Simulation summary

compound  space group  case  method  remark  result
BaCu3NbO5  I4mm  -  r2SCAN  -  E_form -1.69 eV/atom
ScNiCaO4  P21/c, monoclinic  -  r²SCAN+U  -  density ρ 4.28 g/cm^3; energy relative to competing phases 60 meV per atom
FeOsO4  P2/c  -  r²SCAN+U  -  E_form -1.41 eV/atom
Ba2AsO4F  Pbcm, orthorhombic  -  r²SCAN+rVV10  -  E_form -2.87 eV/atom
Co3Si  Fm-3m, cubic  -  r2SCAN  -  compression modulus 225 GPa
Cr4Si3  R-3, rhombohedral  -  r2SCAN  -  magnetization M 0.80 Bohr magnetons per atom
AlLaSiS5  C2/c, monoclinic  -  r²SCAN+rVV10  -  density ρ 3.49 g/cm^3; atomization energy per atom 4.99 eV/atom
AlCO2N  C2/c  -  r2SCAN  -  density ρ 3.35 g/cm^3; atomization energy per atom 5.91 eV/atom
MnTbAsTe  Pmmn, orthorhombic  (001)-oriented surface  r²SCAN+rVV10  4f levels left out  VBM depth below vacuum 5.54 eV
Ni4Ti3As4  Pm, monoclinic  -  r²SCAN+rVV10  -  density ρ 7.14 g/cm^3; atomization energy per atom 5.01 eV/atom; density of states at the Fermi energy 0.205 per eV per atom
CoMn4  R-3m, rhombohedral  -  r2SCAN  -  density ρ 6.96 g/cm^3; energy relative to competing phases 62 meV per atom; atomization energy per atom 3.60 eV/atom; density of states at the Fermi energy 0.78 per eV per atom
AlBe2LiO4  R-3m, rhombohedral  -  r2SCAN  -  mean atomic volume 7.5 Å^3/atom
TiHfAg2O5  P1, triclinic  -  r2SCAN  -  calculated direct band gap 0.27 eV
CrFeBa2O5  P-3m1, trigonal  -  r²SCAN+U  -  mean atomic volume 16.0 Å^3/atom
Cu2SiO4  I-42m  -  r²SCAN+U  -  mean atomic volume 11.5 Å^3/atom
ZnBiLaO4  P21/m, monoclinic  -  r²SCAN+rVV10  -  density ρ 7.27 g/cm^3; energy relative to competing phases 149 meV per atom; atomization energy per atom 5.01 eV/atom
Ga2SnVO6  R3  -  r²SCAN+U  the magnetic order is undecided  magnetization M 0.00 Bohr magnetons per atom
Cu3YO6  C2/m, monoclinic  -  HSE06  -  calculated energy gap 2.52 eV
BiIr2O7  Imma  -  r²SCAN+rVV10  the magnetic order is undecided  magnetization M 0.00 Bohr magnetons per atom
In3ScO3  P-3m1, trigonal  -  r2SCAN  -  density ρ 6.19 g/cm^3; atomization energy per atom 4.79 eV/atom; density of states at the Fermi energy 0.167 per eV per atom
Be2Mg2ON2  R-3m, rhombohedral  -  r²SCAN+rVV10  -  E_form -1.76 eV/atom
Zr2SiN4  P-4m2, tetragonal  -  r2SCAN  -  mean atomic volume 11.9 Å^3/atom
Y2Te2S  Pnma, orthorhombic  -  r²SCAN+rVV10  -  E_form -1.85 eV/atom
Ni2Mg2H  Cmce, orthorhombic  -  r2SCAN  -  compression modulus 97 GPa